Al5CrTa12C6 (P-62m)
functional: r2SCAN
compression modulus: 199 GPa

Fe8Ni3TeO18 (P3)
functional: r²SCAN+U
compression modulus: 203 GPa

MnNiLu2O6 (P21/c)
functional: r²SCAN+U
compression modulus: 201 GPa

SiB24C (P-4n2)
functional: r2SCAN
compression modulus: 210 GPa

NiCoTi4 (F-43m)
functional: r2SCAN
compression modulus: 154 GPa

IrNi (R-3m)
functional: r2SCAN
compression modulus: 272 GPa

Sn2InV9 (Cmcm)
functional: PBEsol
compression modulus: 150 GPa

Mn3Pd5 (Cmmm)
functional: r2SCAN
compression modulus: 150 GPa